We ran HSE06 on r2SCAN geometries on an In atom (bonded to 4 O; to 6 O without the defect; 2.52 Å from the defect) at interstitial H (charge -1; as a hydroxyl; nearest metals Zn at 2.4 Å, Zn at 2.5 Å, In at 2.5 Å, Zn at 2.5 Å and In at 2.9 Å) in amorphous In-Ga-Zn oxide (In:Ga:Zn = 5:1:6) (remark: such values missed their lab check, which had only other elements; a learned potential made the glass; metals trap two of the electrons, and in HSE06 such forms are almost never as stable as charge +1; includes a lasting rearrangement of the glass) and found that its quadrupole coupling C_Q of ¹¹⁵In is 225 MHz.
We ran LAK on r2SCAN geometries on an In atom (bonded to 5 O; 2.89 Å from the defect) at interstitial H (charge -1; as a hydroxyl; nearest metals In at 2.4 Å, In at 2.5 Å, In at 2.8 Å, In at 2.9 Å and In at 2.9 Å) in amorphous In-Ga-Zn oxide (In:Ga:Zn = 4:1:1) (remark: such values missed their lab check, which had only other elements; a learned potential made the glass; it may ionize in a larger cell; metals trap two of the electrons, and in HSE06 such forms are almost never as stable as charge +1; includes a lasting rearrangement of the glass; the sign means little, as η is near 1) and found that its quadrupole coupling C_Q of ¹¹⁵In is -302 MHz.
We ran HSE06 on r2SCAN geometries on an In atom (bonded to 5 O and 1 H; to 6 O without the defect; 1.91 Å from the defect) at an O vacancy holding one H (charge -1; as H on metal; the missing O was bonded to 1 In, 1 Ga and 1 Zn; nearest metals Zn at 2.0 Å, In at 2.1 Å, Ga at 2.2 Å, Ga at 2.6 Å and Ga at 2.9 Å) in am-InGaZnO4 (remark: such values missed their lab check, which had only other elements; a learned potential made the glass; it may ionize in a larger cell; metals trap two of the electrons, and in HSE06 such forms are almost never as stable as charge +1) and found that its quadrupole coupling C_Q of ¹¹⁵In is 283 MHz.
When an In atom (bonded to 6 O; 2.79 Å from the defect) at interstitial H (charge -1; as a hydroxyl; nearest metals In at 2.6 Å, In at 2.7 Å, In at 2.8 Å, In at 2.9 Å and In at 2.9 Å) in am-In2O3 is calculated with LAK on r2SCAN geometries (remark: such values missed their lab check, which had only other elements; a learned potential made the glass; it may ionize in a larger cell; metals trap two of the electrons, and in HSE06 such forms are almost never as stable as charge +1; includes a lasting rearrangement of the glass), the quadrupole coupling C_Q of ¹¹⁵In is 177 MHz.
When an In atom (bonded to 6 O; 3.95 Å from the defect) at interstitial H (charge +1; as a hydroxyl; nearest metals Ga at 2.3 Å, Zn at 2.4 Å, Ga at 2.5 Å, Zn at 2.7 Å and Ga at 2.9 Å) in a-In–Ga–Zn–O with cation ratio In:Ga:Zn = 1:2:1 is calculated with LAK on r2SCAN geometries (remark: such values missed their lab check, which had only other elements; a learned potential made the glass), the quadrupole coupling C_Q of ¹¹⁵In is 101 MHz.
We ran HSE06 on r2SCAN geometries on an In atom (bonded to 5 O and 1 H; to 6 O without the defect; 2.16 Å from the defect) at an O vacancy holding one H (charge +1; as H on metal; the missing O was bonded to 2 In and 2 Zn; nearest metals Zn at 1.9 Å, In at 2.1 Å, In at 2.3 Å, Zn at 2.9 Å and Zn at 3.5 Å) in amorphous In-Zn oxide (In:Zn = 1:2) (remark: such values missed their lab check, which had only other elements; a learned potential made the glass) and found that its quadrupole coupling C_Q of ¹¹⁵In is 106 MHz.
We ran LAK on r2SCAN geometries on an In atom (with a share of the trapped electrons; neighbours O at 2.10, 2.15, 2.19 and 2.31 Å; nearest metal In at 2.80 Å; 2.64 Å from the defect) at interstitial H (charge -1; as a hydroxyl; nearest metals Ga at 2.4 Å, In at 2.6 Å, Zn at 2.9 Å, Ga at 3.1 Å and Ga at 3.3 Å) in a-In–Ga–Zn–O with cation ratio In:Ga:Zn = 1:1:2 (remark: such values missed their lab check, which had only other elements; a learned potential made the glass; metals trap two of the electrons, and in HSE06 such forms are almost never as stable as charge +1; includes a lasting rearrangement of the glass) and found that its quadrupole coupling C_Q of ¹¹⁵In is -198 MHz and its field-gradient asymmetry η is 0.77.
We ran HSE06 on r2SCAN geometries on an In atom (bonded to 5 O; 3.44 Å from the defect) at interstitial H (charge +1; as a hydroxyl; nearest metals Zn at 2.5 Å, In at 2.7 Å, Ga at 2.8 Å, Ga at 3.0 Å and In at 3.1 Å) in a-In–Ga–Zn–O with cation ratio In:Ga:Zn = 3:1:2 (remark: such values missed their lab check, which had only other elements; a learned potential made the glass; the structure isn't a minimum in HSE06; the sign means little, as η is near 1) and found that its quadrupole coupling C_Q of ¹¹⁵In is -325 MHz.